| crystal | symmetry | functional | calculated band gap [eV] |
|---|---|---|---|
| Ge4Te3S | R-3m | HSE06 | 0.37 |
| Li2SrSiTe4 | I-42m | HSE06 | 1.26 |
| ScHfCAs | P63mc | HSE06 | 0.00 |
| InSn2Sb | R3m | r2SCAN | 0.00 |